First-principles data

amorphous SiO2 with 4.1 OH per nm², butylsilane adsorbed, 1.45 nm² cell / HSE06-D3(BJ)//r2SCAN+rVV10 (remark: not checked against measurements; one patch of a glass that a learned potential made; the slab has a lower form) / energy change on adsorption of the intact molecule (negative if bound) -0.83 eV